First-principles data

GaCu₂AgSc₄(10-10) surface (space group R-3m), 6.7 Å thick by r2SCAN+D3(BJ) => electronic density of states near the Fermi level (within about 0.2 eV) 0.842 states/eV per atom